Crystal & Case & Functional & Remark & Result \\
\hline
interstitial H near the interface of amorphous HfO2 on amorphous SiO2 & 0.5 Å into the amorphous SiO2 from interface 2, bonded to 1 O at charge +1, bonded to 1 Si at charge -1 & HISS & one site in one model; a metastable level in HSE06; the H stays a proton, with its electrons on the stack's own atoms; the same calculation in HSE06 missed its lab check & transition level above valence band of amorphous HfO2 (+1/0) 6.22 eV; transition level above valence band of amorphous HfO2 (0/-1) 3.07 eV \\
H_i near the a-HfO$_{2}$/a-Al$_{2}$O$_{3}$ interface & within amorphous Al$_{2}$O$_{3}$, 0.8 Å off interface 2, attached to 1 O in charge state q = +1, to 2 Hf in charge state q = -1 & HSE06 & one site in one model; a metastable level; the H stays a proton, with its electrons on the stack's own atoms; not converged with the cell's size; a charge may be bound only by the small cell; this method missed its lab check & transition level above valence band of amorphous HfO2 (0/-1) 1.78 eV; transition level below conduction band of amorphous HfO2 (0/-1) 3.77 eV; transition level above valence band of amorphous Al2O3 (0/-1) 1.57 eV; transition level below conduction band of amorphous Al2O3 (0/-1) 3.87 eV \\